Formula; Space group; Functional; Remark; E_f [eV atom⁻¹]
Sc2AsSe; R-3m; DFT-r2SCAN; -; -1.78
InNi3Mg2; R-3m; r2SCAN+rVV10; -; -0.12
PNSe; I212121; RPA@r2SCAN; -; 0.04
Ir5Tl; Cmmm; DFT-PBEsol; -; 0.35
SnAl2Rh2; P-3m1; optB86b-vdW; -; -0.63
CuMgRbSe2; Cmme; DFT-r2SCAN; -; -1.09
Ga2FeSe4; I-42m; DFT-r2SCAN; -; -0.62
Pt7Au; Fm-3m; TM; -; 0.03
LaZnPN; R3m; MACE-MPA-0 (machine-learned potential); doubtful: it relaxed to a cell whose proportions differ from the given one's by over 8%; -0.68
SnW3Se4Te4; Pmm2; TM; doubtful: it includes the strain energy of another functional's geometry; -0.16
Cu2Hf2Si2AsP; P4mm; AM05; -; -0.69
ZnLiPt; I4mm; SCAN; -; -0.58